Calculated properties

r²SCAN gives Ca$_{3}$Ni$_{7}$In$_{2}$ [R$\bar{3}$m] a mean Bader effective charge Q$_{B}$ of Ca of 1.30 e, a mean Bader effective charge Q$_{B}$ of Ni of -0.56 e and a mean Bader effective charge Q$_{B}$ of In of 0.02 e.
r²SCAN+U gives Tl$_{3}$Mn$_{2}$VF$_{9}$ [P$\bar{3}$m1] a mean Bader effective charge Q$_{B}$ of Tl of 0.88 e, a mean Bader effective charge Q$_{B}$ of Mn of 1.65 e, a mean Bader effective charge Q$_{B}$ of V of 1.62 e and a mean Bader effective charge Q$_{B}$ of F of -0.84 e.
r²SCAN predicts that BiCu$_{6}$S$_{6}$ [Cm] has a mean Bader effective charge Q$_{B}$ of Bi of 1.35 e, a mean Bader effective charge Q$_{B}$ of Cu of 0.58 e and a mean Bader effective charge Q$_{B}$ of S of -0.80 e.
r²SCAN predicts that SrPdAuSn$_{2}$ [P4/nmm] has a mean Bader effective charge Q$_{B}$ of Sr of 1.43 e, a mean Bader effective charge Q$_{B}$ of Pd of -0.99 e, a mean Bader effective charge Q$_{B}$ of Au of -0.88 e and a mean Bader effective charge Q$_{B}$ of Sn of 0.22 e.
r²SCAN predicts that Ca$_{3}$MnNb$_{3}$N$_{8}$ [R$\bar{3}$m] has a mean Bader effective charge Q$_{B}$ of Ca of 1.44 e, a mean Bader effective charge Q$_{B}$ of Mn of 1.60 e, a mean Bader effective charge Q$_{B}$ of Nb of 2.36 e and a mean Bader effective charge Q$_{B}$ of N of -1.62 e.
r²SCAN predicts that MgCoAl$_{3}$ [Pnma] has a mean Bader effective charge Q$_{B}$ of Mg of 1.52 e, a mean Bader effective charge Q$_{B}$ of Co of -4.29 e and a mean Bader effective charge Q$_{B}$ of Al of 0.92 e.
r²SCAN gives Nb$_{3}$GaCN [P$\bar{3}$m1] a mean Bader effective charge Q$_{B}$ of Nb of 1.43 e, a mean Bader effective charge Q$_{B}$ of Ga of -0.65 e, a mean Bader effective charge Q$_{B}$ of C of -1.83 e and a mean Bader effective charge Q$_{B}$ of N of -1.80 e.
r²SCAN+rVV10 gives AgCd2GaSe4 [I-42m] a mean Bader effective charge Q$_{B}$ of Ag of 0.33 e, a mean Bader effective charge Q$_{B}$ of Cd of 0.81 e, a mean Bader effective charge Q$_{B}$ of Ga of 1.11 e and a mean Bader effective charge Q$_{B}$ of Se of -0.76 e.
r²SCAN+rVV10 predicts that HgO [P3$_{2}$21] has a mean Bader effective charge Q$_{B}$ of Hg of 0.97 e and a mean Bader effective charge Q$_{B}$ of O of -0.97 e.
r²SCAN+rVV10 predicts that C$_{4}$H$_{8}$AsOPS$_{2}$ [P$\bar{1}$] has a mean Bader effective charge Q$_{B}$ of C of -0.37 e, a mean Bader effective charge Q$_{B}$ of H of 0.07 e, a mean Bader effective charge Q$_{B}$ of As of 0.68 e, a mean Bader effective charge Q$_{B}$ of P of 2.44 e, a mean Bader effective charge Q$_{B}$ of O of -1.50 e and a mean Bader effective charge Q$_{B}$ of S of -0.35 e.
r²SCAN predicts that scheelite GdNbO$_{4}$ has a mean Bader effective charge Q$_{B}$ of Gd of 2.25 e, a mean Bader effective charge Q$_{B}$ of Nb of 2.78 e and a mean Bader effective charge Q$_{B}$ of O of -1.26 e.
r²SCAN predicts that Ni$_{4}$Ge$_{3}$Te [Pmm2] has a mean Bader effective charge Q$_{B}$ of Ni of -0.14 e, a mean Bader effective charge Q$_{B}$ of Ge of 0.18 e and a mean Bader effective charge Q$_{B}$ of Te of 0.02 e.
r²SCAN gives Zr$_{2}$TiFe$_{4}$As$_{4}$ [Pm] a mean Bader effective charge Q$_{B}$ of Zr of 1.49 e, a mean Bader effective charge Q$_{B}$ of Ti of 1.38 e, a mean Bader effective charge Q$_{B}$ of Fe of 0.14 e and a mean Bader effective charge Q$_{B}$ of As of -1.23 e.
r²SCAN predicts that Sc$_{4}$InSnN$_{2}$ [P$\bar{6}$m2] has a mean Bader effective charge Q$_{B}$ of Sc of 1.59 e, a mean Bader effective charge Q$_{B}$ of In of -1.16 e, a mean Bader effective charge Q$_{B}$ of Sn of -1.13 e and a mean Bader effective charge Q$_{B}$ of N of -2.04 e.
r²SCAN gives Hf$_{2}$MnB$_{2}$ [P4/mbm] a mean Bader effective charge Q$_{B}$ of Hf of 1.61 e, a mean Bader effective charge Q$_{B}$ of Mn of -0.33 e and a mean Bader effective charge Q$_{B}$ of B of -1.44 e.
r²SCAN predicts that Ti2PdPtSn2 [Pm] has a mean Bader effective charge Q$_{B}$ of Ti of 1.51 e, a mean Bader effective charge Q$_{B}$ of Pd of -1.48 e, a mean Bader effective charge Q$_{B}$ of Pt of -1.89 e and a mean Bader effective charge Q$_{B}$ of Sn of 0.18 e.